First-principles data

the RhMn3(111) surface (#221) (4.1 Å film) was studied in PBEsol, where its E_vac − EF equals 5.08 eV.
Within r²SCAN+rVV10, Sc_Ta in TaSi2 (tantalum disilicide) (#151) (1 in 9) is found to have a mean density of states in a window of roughly ±0.4 eV centred on EF of 0.256 states/eV per atom.
AlBiTe3 (#11) was studied in PET-OMat-S (machine-learned potential), where its lowest optical-branch frequency at the BZ center (negative for an imaginary mode) equals 13.53 1/cm.
Within PBEsol, Ga2In2BAs5 (#160) is found to have a mean density of states in a window of roughly ±0.4 eV centred on EF of 0.060 states/eV per atom.
AuLaO (#166) was studied in SCAN+rVV10, where its hole effective mass (harmonic mean over directions) equals 1.095 m_e.
Within MACE-MPA-0+D3(BJ) (machine-learned potential), BaSiTe3 (#2) is found to have a formation enthalpy of -0.71 eV atom⁻¹.
The (110) surface of Cs2KIrH6 (Fm-3m) (6.2 Å film) was studied in PBEsol, where its specific surface energy equals 0.30 J/m2.
Within r²SCAN+rVV10, B substituting for C (site 4 of 4) in Hf2Ta5C7 (R-3m) (14.3% B) is found to have a mean density of states in a window of roughly ±0.4 eV centred on EF of 0.263 states/eV per atom.
A neutral Nb-on-Ti antisite in Ti3Nb3Ge2Si (P31m) (27-atom cell) was studied in optB88-vdW, where its mean density of states in a window of roughly ±0.4 eV centred on EF equals 0.821 states/eV per atom.
A neutral Ru vacancy in RuNi6Zn (P4/mmm) (32-atom cell) was studied in r²SCAN, where its mean density of states in a window of roughly ±0.4 eV centred on EF equals 0.824 states/eV per atom, its spin polarization P close to the Fermi level equals -33.01 %, its net spin magnetization integrated over the cell equals 18.65 Bohr magnetons and its largest atomic spin magnetic moment equals 1.675 Bohr magnetons.
A neutral Na vacancy (site 1 of 2) in Na3GaF6 (R-3) (30-atom cell) was studied in r²SCAN+rVV10, where its computed widest DOS gap near the Fermi level EF equals 7.114 eV and its computed gap between the highest occupied and lowest unoccupied levels equals 0.000 eV.
the VNbTa2N4(11-20) surface (#187) (7.2 Å film) was studied in r²SCAN (remark: doubtful), where its net magnetization equals 0.05 Bohr magnetons per atom.
Within PET-OMat-S (machine-learned potential), Pb_Bi in Bi2AuPd3Sb6 (#148) (1 in 8) is found to have a substitution energy E_sub of 0.15 eV.
Within HSE06, the (110) surface of Zr4Zn3Al (P4/mmm) (4.3 Å film) (remark: doubtful: it includes the strain energy of another functional's geometry) is found to have a specific surface energy of 1.73 J/m2.
La_i⁰ in La5CSe4 (#79) (40-atom cell, from the pure elements) was studied in r²SCAN, where its defect formation energy equals 3.04 eV.
GaCoCr2O6 (#146) was studied in PBEsol, where its largest atomic spin magnetic moment equals 2.456 Bohr magnetons.
LiSrBi (P4/nmm) was studied in HSE06, where its volume per atom equals 29.3 Å³ per atom.
The (100) surface of Pd8SnAs2 (P-1) (4.5 Å film) was studied in r²SCAN, where its mean density of states in a window of roughly ±0.2 eV centred on EF equals 0.369 states/eV per atom.
Cl_C (site 1 of 4) in NbTa7C8 (#166) (12.5% Cl) was studied in r²SCAN, where its mean density of states in a window of roughly ±0.4 eV centred on EF equals 0.291 states/eV per atom.
Within HSE06+D3(BJ), Pt4S2Se3Te3 (Pm) is found to have a formation enthalpy of -0.47 eV atom⁻¹.
Within HSE06+D3(BJ), TaTi2Sn2Se10 (P3m1) is found to have a mean density of states in a window of roughly ±0.4 eV centred on EF of 0.196 states/eV per atom.
Within HSE12, As substituting for N in Ti3InN (Cmmm) (1 in 6) is found to have a mean density of states in a window of roughly ±0.4 eV centred on EF of 0.417 states/eV per atom.
Co4Fe3Ge2 (#164) was studied in PBEsol+DMFT, where its computed band gap equals 0.00 eV.
Within SOGGA, Co_Ga⁰ (site 1 of 3) in Ga2Co3Mn (#164) (36-atom cell) is found to have a mean density of states in a window of roughly ±0.4 eV centred on EF of 0.767 states/eV per atom, a spin polarization P close to the Fermi level of 10.13 %, a net spin magnetization integrated over the cell of 31.88 Bohr magnetons and a largest atomic spin magnetic moment of 2.900 Bohr magnetons.
Within N12, the (001) surface of YbPdZn (Pnma) (3.9 Å film) (remark: doubtful) is found to have a mean density of states in a window of roughly ±0.2 eV centred on EF of 0.469 states/eV per atom.
V_Mo⁰ (site 2 of 3) in Mo3WN2 (#115) (24-atom cell) was studied in HSE06, where its mean density of states in a window of roughly ±0.4 eV centred on EF equals 0.398 states/eV per atom.
A neutral Zn vacancy in Ca3Ag7Zn2 (C2/m) (36-atom cell, from the pure elements) was studied in r²SCAN (remark: doubtful), where its defect formation energy equals 0.65 eV.
VCrPt6 (P4/mmm) was studied in SCAN+rVV10, where its mean density of states in a window of roughly ±0.4 eV centred on EF equals 0.873 states/eV per atom, its spin polarization P close to the Fermi level equals 48.96 % and its largest atomic spin magnetic moment equals 3.298 Bohr magnetons.
The (010) surface of Sc6Ir5Pt (Cmmm) (6.6 Å film) was studied in PBEsol, where its mean density of states in a window of roughly ±0.2 eV centred on EF equals 0.558 states/eV per atom.
La_Sc in ZnNiRuSc (#216) (1 in 8) was studied in HSE06, where its substitution energy E_sub equals 1.70 eV.
Within r²SCAN, Hg substituting for Zn in La2Ir4ZnGe3 (P-4m2) (1 in 4) is found to have a substitution energy E_sub of 1.33 eV.
V_In⁰ (site 3 of 4) in In4Ag5Au3 (#156) (48-atom cell) was studied in r²SCAN, where its mean density of states in a window of roughly ±0.4 eV centred on EF equals 0.288 states/eV per atom.